DFT results

Crystal, Symmetry, Case, Functional, Result
Cd2Hg3Se2Te3, Imm2, +3% biaxial strain in the (001) plane, PBEsol, distance from selenium to the furthest atom in its first coordination sphere 2.717 Å; relative change in the (001) interplanar spacing -4.457 %
CdSeO3, Pnma, -, PBEsol, distance from selenium to the furthest atom in its first coordination sphere 1.741 Å
SnGe3Se2Te2, Pm, -3% biaxial strain in the (001) plane, rev-vdW-DF2, distance from selenium to the furthest atom in its first coordination sphere 3.064 Å; relative change in the (001) interplanar spacing 0.939 %
Ge4SSe3, Pmc21, -1% uniaxial strain along [100], rev-vdW-DF2, distance from selenium to the furthest atom in its first coordination sphere 2.608 Å; mean ε_trans 0.474 %
GeSc2SeTe3, Imm2, at 0.5 GPa, r²SCAN, distance from selenium to the furthest atom in its first coordination sphere 2.899 Å; change in cell volume -1.296 %
PbZn3Se2Te2, Cm, +2.4% biaxial strain in the (010) plane, PBEsol, distance from selenium to the furthest atom in its first coordination sphere 2.483 Å; relative change in the (010) interplanar spacing -1.725 %
ZrMoSe2Te2, Cm, -1% uniaxial strain along [001], PBE+D3(BJ), distance from selenium to the furthest atom in its first coordination sphere 2.630 Å; mean ε_trans 0.275 %
Se, Pmma, +1.2% biaxial strain in the (100) plane, PBEsol, distance from selenium to the furthest atom in its first coordination sphere 2.945 Å; relative change in the (100) interplanar spacing -1.446 %
ZrPdSe4, P2/m, +1.2% uniaxial strain along [001], rev-vdW-DF2, distance from selenium to the furthest atom in its first coordination sphere 2.698 Å; mean ε_trans -0.370 %
TeSe5, P1, -1% uniaxial strain along [001], PBEsol, distance from selenium to the furthest atom in its first coordination sphere 2.644 Å; mean ε_trans 0.369 %
Ge3SeTe2, C2/m, at 1 GPa, r²SCAN, distance from selenium to the furthest atom in its first coordination sphere 2.858 Å; change in cell volume -1.750 %
NbW3Se8, Pmm2, -2% biaxial strain in the (010) plane, PBE+D3(BJ), distance from selenium to the furthest atom in its first coordination sphere 2.567 Å; relative change in the (010) interplanar spacing 0.797 %
W2SSe3, C2/m, +3% biaxial strain in the (100) plane, r2SCAN+D3(BJ), distance from selenium to the furthest atom in its first coordination sphere 2.563 Å; relative change in the (100) interplanar spacing -1.162 %
SnSSe, C2/m, -0.75% uniaxial strain along [010], PBE+D3(BJ), distance from selenium to the furthest atom in its first coordination sphere 2.721 Å; mean ε_trans 0.242 %
WMo3S6Se2, Cm, at 6 GPa, r2SCAN+D3(BJ), distance from selenium to the furthest atom in its first coordination sphere 2.508 Å; change in cell volume -8.358 %
SiSe2, Ibam, -, PBE+D3(BJ), distance from selenium to the furthest atom in its first coordination sphere 2.298 Å